DFT results

| crystal | symmetry | case | method | remark | workfunction [eV] |
|---|---|---|---|---|---|
| NiFe2Se4 (001) surface | #12 | 5.2 Å film | PBEsol | - | 4.88 |
| RhNi2Te6 | P-31m | (10-10) surface, 11.6 Å film | r²SCAN | doubtful: the cells may differ in a second way, such as a distortion that only some of them made, so their differences needn't come from the stated change | 5.02 |
| L21 TaCo2Al (110) surface | - | 8.3 Å film | LDA | - | 4.88 |
| CaCuAl | - | (100) film, about 14 Å thick (on the ordered crystal's own axes) | PBEsol | - | 3.93 |
| TaNiP (010) surface | #62 | 5.3 Å film | r2SCAN+rVV10 | - | 4.64 |
| PdAuSn (110) surface | #107 | 12.5 Å film | r²SCAN | - | 4.65 |
| δ-Pd2Al3 | P-3m1 | (10-10) surface, 18.2 Å film | r²SCAN | - | 4.55 |
| Co2Ni8Zn (100) surface | #12 | 12.2 Å film | HSE06 | doubtful | 4.05 |